Computed values

| Formula | Symmetry | Method | Result |
|---|---|---|---|
| La2MgIr2Al | Ibam, orthorhombic | r2SCAN | interband ε2 (0.5 eV) 57; interband ε2 (0.75 eV) 48; interband ε2 (1 eV) 37; interband ε2 (1.25 eV) 33; interband ε2 (1.5 eV) 26; interband ε2 (2 eV) 15 |
| Ba3FeGe5O14 | C2, monoclinic | r²SCAN+U | mean spins with what they induce (Fe) 4 μB |